Simulation summary

pristine tungsten (110) substrate, surface W atom (bonded to 10 W, and to C of the adsorbate; level with the adsorbate-free surface's top heavy atom) beside intact adsorbed 1,2,4-triazole, coverage 0.88 per nm² by PBEsol ΔSCF on r2SCAN+rVV10 geometries (remark: its lab check passed, but had no case like this) → W 4f7/2 XPS peak position on a Fermi-referenced binding-energy scale calibrated with one measured line 31.19 eV, W 4f7/2 BE shift from the substrate signal -0.20 eV
gaseous SnF3Cl⁺, doublet, cation of: chlorotrifluorotin by ωB97X-D3(BJ) → E_ZPE 0.188 eV, ω_min (harmonic) 51 cm-1, largest harmonic wavenumber 746 cm-1
disordered RuO2 layer on Ru(0001), with 3.8 OH per nm² (a model of ruthenium's native oxide) versus amorphous SiO2 with 4.1 OH per nm², initial uptake of HfCl4 after the inhibitor bis(dimethylamino)dimethylsilane (100 Pa; a layer with a one-molecule gap in each cell wherever it stays), precursor at 10 Pa by transition-state theory on r2SCAN+rVV10 (no better than guessing on published processes) (remark: this method missed its lab check on sticking probabilities; first steps on ideal surfaces, not a film's selectivity; one patch of a glass that a learned potential made; the slab has a lower form; this approach missed its lab check on selectivity; uptake on SiO2 may be too high; uptake on oxidised Ru is rough) → orders of magnitude in uptake-rate ratio, oxidized Ru over SiO2, at 150 °C 0.1, orders of magnitude in uptake-rate ratio, oxidized Ru over SiO2, at 250 °C 0.5, orders of magnitude in uptake-rate ratio, oxidized Ru over SiO2, at 350 °C 1.1
CH3CH surface species on a TaSi2(10-12) slab with silicon termination by optB88-vdW//rev-vdW-DF2 (remark: the same calculation in rev-vdW-DF2 missed its lab check) → ΔE_form (ref. CH4(g) and H2(g)) 1.16 eV
gas-phase dissociation SiF2(OEt)⁺ → SiF2⁺ + OEt by ωB97M-V//ωB97X-D3(BJ) (remark: not checked against measurements; a structure keeps a stray imaginary mode) → ΔE of dissociation at 0 K 5.80 eV
amorphous SiO2 with 4.1 OH per nm², surface O atom (bonded to Si, and to Si of the adsorbate; 0.4 Å below the adsorbate-free surface's top heavy atom) beside the adsorbed product of the step O-H* + SiMe2(NMe2)2 → O-SiMe2(NMe2)* + HNMe2, coverage 0.69 per nm² by HSE06 ΔSCF on r2SCAN+rVV10 geometries (remark: its lab check passed, but had no case like this; one small patch, and a learned potential made the glass; the surface is metastable, as it has a lower form; the product may have lower forms) → O 1s binding energy (referenced to the vacuum level of the adsorbate-free surface, calibrated to one measured line) 537.87 eV, O 1s BE shift from the substrate signal -0.30 eV
gaseous Mn(MeCp), name: (methylcyclopentadienyl)manganese by r2SCAN-D4//ωB97X-D3(BJ) (remark: not checked against measurements) → EA_v 0.27 eV, EA_adiab 0.30 eV, negative-ion vertical detachment energy 0.89 eV
cubic SrBi3 (space group Pm-3m), r2SCAN structure by DFT-PBEsol (remark: without dispersion, so weakly bound layers or chains may lie too far apart) → resistivity–mean free path product, constant-λ approximation 13.1 ×10⁻¹⁶ Ω m²
CH3C(O)OOH + GeHF(SiH3)2 reaction yielding CH3COOH + GeHF(SiH3)(OSiH3) in water, undissociated molecules at 1 mol/L in pure water, no explicit solvent by PBE0-D3(BJ)/SMD//B3LYP-D4 (remark: checked against only a few measurements) → Gibbs free energy of reaction at 25 °C -423.8 kJ/mol
c-In2O3, Ag at the In position (Ag_In), on the 24d site with 6 O neighbours at a mean 2.19 Å by DFT (r2SCAN) → Ag–O nearest-neighbour bond length for charge +2 2.03 Å, off-center displacement of Ag (charge state +2) 0.04 Å, Ag–O nearest-neighbour bond length for charge +1 2.02 Å, off-center displacement of Ag (charge state +1) 0.05 Å, Ag–O nearest-neighbour bond length for charge 0 2.00 Å, off-center displacement of Ag (charge state 0) 0.14 Å
gaseous Ga(NEtMe)2⁺, cation of: bis(ethylmethylamido)gallium by ωB97M-V//ωB97X-D3(BJ) → multiplicity of the most stable spin state 1
Nb on W's site in amorphous WN, mean over sites by RPBE on r2SCAN geometries (remark: not checked against measurements; a learned potential made the glass) → E_sub (vs. bulk Nb and bulk W) -1.52 eV